| Formula | Case | Functional | Lowest Wiberg bond order from V to the ligand's phenolic O | Highest Wiberg bond order from V to the ligand's phenolic O | Wiberg index of the vanadium–oxo bond | Lowest V–O(H2O) WBI | Maximum vanadium–water bond order (Wiberg) |
|---|---|---|---|---|---|---|---|
| aqueous [VO(C6H4O2)(H2O)3] complex | distorted octahedral, doublet, ligand bound by 2 phenolic O; ligand, in any protonation state: catecholate | ωB97M-V/SMD//B3LYP-D4 with no outer waters | 0.57 | 0.58 | 1.95 | 0.12 | 0.28 |